Computed values

| Crystal | Functional | Result |
|---|---|---|
| Pm-3m ErMg(100) on Pm-3m SrZrO3(100) | r2SCAN+rVV10 | closest atomic contact across the interface 2.21 angstrom; interface dipole potential step ΔV 1.53 eV |
| Be deposited on SiGe (100) | r2SCAN meta-GGA | interfacial energy per unit area (γ_int) 1.61 J m-2 |